Calculated properties

compound; space group; theory; formation energy [eV/atom]
orthorhombic Ge2PdPt; Pmn21; PBE; -0.47